DFT results

clean Si(100)-p(2×2) with buckled dimers, Hf atom (bonded to 3 N and 5 C, and to Si of the surface) of intact adsorbed HfCp(NMe2)3, adsorbate coverage of 0.85 per nm² | r2SCAN ΔSCF on r2SCAN+rVV10 geometries (remark: its lab check passed, but had no case like this; partly dissociated, with a bond stretched by over 18%; its calibration, in a metal, may not carry over; less sure, as electrons probably drifted into a level that the hole pulls down; less sure for a transition metal in a compound) | binding energy Eb of the hafnium 4f7/2 level with respect to the vacuum level of the surface without adsorbates (calibrated to one measured line) 21.60 eV
diniobium nitride (Nb2N) [No. 162], vacancy-mediated migration of Ru, at a Nb lattice site with a paired Nb vacancy, rich limits bounded by the pure elements or by spontaneously forming vacancies, no competing compounds included | r2SCAN (remark: this method missed its lab check; a structure wasn't relaxed in its final electronic state; diffusion in real samples may be far faster) | Nb-rich activation energy for diffusion via equilibrium vacancies 5.30 eV | N-rich activation energy for diffusion via equilibrium vacancies 3.72 eV
clean InP(110), O atom (bonded to H and C, and to In of the surface) of intact adsorbed EtOH, adsorbate coverage of 0.68 per nm² | r2SCAN ΔSCF on r2SCAN+rVV10 geometries (remark: not checked against measurements) | core-level O 1s binding-energy shift (relative to O bonded to H and C in gaseous EtOH) -0.70 eV | initial-state part of the O 1s shift (relative to O bonded to H and C in gaseous EtOH) 1.94 eV | final-state (screening) part of the O 1s shift (relative to O bonded to H and C in gaseous EtOH) -2.64 eV
otherwise H-covered Ge(001)-2×1, with its top layer of Si, band of the bend of SiH bonded to Cl and two Ge (mixed with the wag of SiH2 bonded to two Ge; the lower in wavenumber of 2 such; one mode per cell) at the reacting site before the step Cl* + H* → HCl(g) (with both atoms from the first of two neighbouring top atoms that aren't dimerised (SiH-Cl and SiH-H); each site atom also has an outer H), 2.6 nm² surface cell | PBEsol (remark: not checked against measurements; rough, from few k-points) | integrated IR absorption intensity per cell, summed over both in-plane polarisations 2000 km/mol
aqueous conversion of [Zn(NH2OH)(H2O)5]²⁺ (octahedral, singlet, ligand bound by 1 amine N, protonated at O on N) to [Zn(NH2OH)(H2O)4]²⁺ (trigonal bipyramidal, singlet, ligand bound by 1 amine N, protonated at O on N), balanced by liquid water; ligand, in any protonation state: hydroxylamine | r2SCAN-D4/SMD//B3LYP-D4 with no outer waters (remark: not checked against measurements; a structure keeps a stray imaginary mode) | ΔG°(25 °C) 10.8 kJ mol⁻¹
InGaZnO4 in a low-density amorphous state at 5.53 g/cm³, O atom (bonded to 2 In and 1 Ga; 2.64 Å from the defect) at interstitial H (charge -1; as a hydroxyl; nearest metals Ga at 2.4 Å, In at 2.6 Å, In at 2.7 Å, Ga at 2.7 Å and Ga at 2.9 Å) | r2SCAN (remark: not checked against measurements; a learned potential made the glass; metals trap two of the electrons, and in HSE06 such forms are almost never as stable as charge +1; without the cell's charged background, about 0.2 eV higher per unit of positive charge; with the core hole its sign may differ) | initial-state O 1s core-level binding energy shift relative to the O average in the defect-free film -0.42 eV | change in the atom's initial-state O 1s binding energy on introducing the defect -0.10 eV
aqueous Zr-O scission with H2SO4 as the etching species (Zr(OH)3-OZr(OH)3 cluster for ZrO2), explicit solvation by 3 extra waters, 1 molar etchant in preassociated form, bond from metal to entering group formed first | ωB97M-V/SMD//B3LYP-D4 (remark: this method missed its lab check; includes the metal's uptake of water; the metal may hold too few waters; forms with a further bridge, which can be much lower, were left out) | Gibbs energy change ΔG for forming the prereaction complex from the separated reactants at 25 °C -120.9 kJ mol⁻¹ | relative Gibbs energy of TS1 (Zr-O formation, 25 °C, separated reactants taken as zero) -95.7 kJ mol⁻¹ | ΔG(INT1) at 25 °C relative to separated reactants (scissile bond intact, incoming non-water ligand coordinated to the metal) -161.5 kJ mol⁻¹ | second-intermediate free energy referenced to the free reactants (bond not yet broken, entering group other than water bonded to the metal, 25 °C) -126.1 kJ mol⁻¹ | ΔG‡ for Zr-O bond cleavage via TS3 measured from the separated reactants at 25 °C -110.5 kJ mol⁻¹ | relative Gibbs energy of the post-reaction complex (25 °C, separated reactants as zero) -112.9 kJ mol⁻¹
Si3N4 [P63/m], β-Si3N4-type structure, in biaxial tension in (11-20), equal strains in the plane, free along its normal | r2SCAN (remark: past the peak, where the crystal may have given way; past the first instability in r2SCAN) | mean in-plane Cauchy stress at a biaxial strain of 21% 50.0 GPa
a-InGaZnO (In:Ga:Zn = 1:2:1), Zn atom (neighbours O at 1.95, 1.95, 2.13 and 2.28 Å; nearest metal Zn at 2.93 Å; 2.0 Å from the defect) at an O vacancy (charge +1; the missing O was bonded to 1 In, 1 Ga and 1 Zn; nearest metals In at 1.9 Å, Zn at 2.0 Å, Ga at 2.7 Å, Zn at 3.4 Å and Ga at 3.5 Å) | LAK on r2SCAN geometries (remark: a learned potential made the glass; it may ionize in a larger cell; this form is never the stable one in HSE06) | local s spin magnetization inside the PAW sphere 0.032 electrons | atomic p spin population (PAW sphere) 0.024 electrons | d component of the site-projected spin magnetisation (PAW sphere) 0.005 electrons
the reaction SiH4* → SiH3* + H* on Si-terminated tetragonal MoSi2(112) precovered with 12.1 O per nm², 1.24 nm² cell | harmonic transition-state theory on optB88-vdW//rev-vdW-DF2 (remark: the same calculation in rev-vdW-DF2 missed its lab check on clean surfaces' barriers; the layer has a lower arrangement that the search missed; the barrier may be too high, as the path starts above the reactants' lowest state; the surface itself rearranges; the layer rearranges into a higher form than its reference, and a lower one may exist; may include a further rebuilding of the surface) | log10 of the reactive sticking coefficient at 300 °C, neglecting site blocking by the layer -11.5
single adatom of Co on Mo(110) with one quarter of its top-layer sites taken by W | r2SCAN+rVV10 (remark: functionals disagree on its spin; the added element's arrangement is assumed) | shortest distance to an W atom at the most stable adsorption site 2.39 Å | elevation above the unadsorbed surface's outermost atom at the energetically lowest site 1.76 Å | Bader charge in the most favourable adsorption site -0.27 e | absolute Hirshfeld spin moment of the adatom at its most stable site 1.93 Bohr magnetons
Sigma 25 (710)[001] symmetric tilt CSL boundary in W (BCC) | r2SCAN (remark: not checked against measurements) | work of separation 6.31 J/m2
single gas-phase pair of neutral Fe and Xe atoms, lowest-energy state found, with respect to the isolated atoms | scalar-relativistic MP2 (remark: not checked against measurements; less sure, as one determinant describes the pair poorly) | E_int at R = 1.2 Å 71.32 eV | E_int at R = 2.4 Å 1.135 eV
amorphous SiO2 with 4.1 OH per nm², reaction [C5H9O2]* + MoCl5 → Cl* + [C5H9O2]MoCl4 at a full inhibitor layer of pivalic acid (bound by tBuCOOH + OH* → C5H9O2* + H2O; 2.8 per nm²), 1.45 nm² cell, gas at 10 Pa | transition-state theory on rev-vdW-DF2//r2SCAN+rVV10 (remark: not checked against measurements; an unconfirmed saddle; one patch of a glass that a learned potential made; the slab has a lower form; with estimated vibrations) | activation energy of the reaction from the adsorbed state, from the local Arrhenius slope at 400 °C 0.99 eV | log10(k/s⁻¹) from the adsorbed state at 400 °C 5.8 | log10 of the rate constant of the reverse reaction in s⁻¹ at 400 °C 5.9 | log10 of the reactive sticking probability at 400 °C -6.5
Hf0.5Zr0.5O2 with the monoclinic P21/c structure, Ca acceptors on 3.12% of the cation sublattice, O-site vacancies (1.56%) providing charge compensation, film constrained in plane to the (001) net of the polar phase, biaxially strained by -3%, own lowest-energy orientation, alloy modeled by one Zr16Hf15CaO63 SQS | r2SCAN+rVV10 | ρ 8.052 g cm⁻³ | effective polar optical phonon frequency 370 cm-1
reaction of Ti(N(CH3)2)2Cl2* with AlH2* to give Ti(N(CH3)2)2Cl* and AlH2Cl* on Al-terminated γ-TiAl(110) | harmonic transition-state theory on optB88-vdW//rev-vdW-DF2 (remark: the same calculation in rev-vdW-DF2 missed its lab check on barriers) | log10 of the forward rate constant in s⁻¹ at 200 °C, per site at unit coverages 7.1 | log10 of the forward rate constant in s⁻¹ at 300 °C, per site at unit coverages 8.1 | log10 of the forward rate constant in s⁻¹ at 400 °C, per site at unit coverages 8.8
Co(acac)3 adsorbed on Si-terminated CoSi2(111), acac: acetylacetonate | RPBE//rev-vdW-DF2 (remark: the same calculation in rev-vdW-DF2 missed its lab check) | Ead (negative = bound) 1.53 eV | E_form using solid Co and CH4, H2O and H2 gases as references 20.68 eV
CCHCHCHCO* → CCHCHCHC* + O* on Rh(111) precovered with 7.9 O/nm², supercell area of 1.01 nm² | rev-vdW-DF2 (remark: the barrier may be too high, as the path starts above the reactants' lowest state; the layer rearranges into a higher form than its reference, and a lower one may exist; the search may have missed a lower arrangement of the layer) | C-O bond length in the transition state (breaking bond) 1.85 Å | magnitude of the imaginary frequency at the transition state in the rigid-slab approximation 497 cm-1 | net charge on the adsorbate at the saddle point (Bader partitioning) -0.78 e | E_ZPE(TS) − E_ZPE(IS) -0.06 eV
F-43m SiGe host with thallium incorporated at 3.12% of the germanium lattice positions (7.3×10²⁰ cm⁻³), atomically ordered alloy, neutral dopants on a regular lattice, r2SCAN cell of the dopant-free crystal | r2SCAN (remark: the same calculation in HSE06 missed its lab check) | SOC-induced change in optical effective mass (undoped host, rigid bands, same hole concentration) 8 %
single gas-phase pair of neutral O and Sb atoms, lowest electronic state located, positive if the negative end points away from Sb | scalar-relativistic r2SCAN | dipole moment μ at an interatomic distance of 0.5 Å 1.98 D | dipole moment μ at an interatomic distance of 0.6 Å 1.85 D | dipole moment μ at an interatomic distance of 0.7 Å -1.61 D | dipole moment μ at an interatomic distance of 0.8 Å -2.03 D | dipole moment μ at an interatomic distance of 0.9 Å -3.17 D | dipole moment μ at an interatomic distance of 1 Å -1.99 D
adlayer of TiCp on N/Ti-terminated TiN(100), supercell area of 1.07 nm² | optB88-vdW//rev-vdW-DF2 (remark: not checked against measurements; lies above a mixture of thinner and denser layers in rev-vdW-DF2) | mean formation energy per adsorbate at 1.9 per nm², against Ti(s), CH4(g) and H2(g) 4.45 eV
reaction Co(cyclo[CCHCHCHCH])* → Co* + cyclo[CCHCHCHCH]* on Co/Si-terminated CoSi(100) precovered with 15.4 Si per nm², supercell area of 1.17 nm² | rev-vdW-DF2 (remark: this method missed its lab check on clean surfaces' barriers; the barrier may be too high, as the path starts above the reactants' lowest state; the saddle has no imaginary mode on a rigid slab; the clean surface's value is doubtful) | transition-state energy relative to that on the clean surface, both referenced to the gas phase -0.93 eV
aqueous [Ru(C7H4O3)(H2O)4]⁺, octahedral, doublet, ligand bound by 1 carboxyl O and 1 phenolic O; ligand, in any protonation state: salicylate | ωB97M-V/SMD//B3LYP-D4 with no outer waters | E(HOMO) -8.463 eV | lowest virtual orbital energy εL (possibly a diffuse state) -0.913 eV | Gibbs energy of solvation in a continuum solvent -414.2 kJ mol⁻¹ | dipole moment about the center of mass 18.91 D
the gas-phase dissociative ionization e⁻ + AlHMe2 → AlMe2 + H⁺ + 2 e⁻ | CCSD(T)//ωB97X-D3(BJ) (remark: not checked against measurements) | thermochemical threshold at 0 K 17.24 eV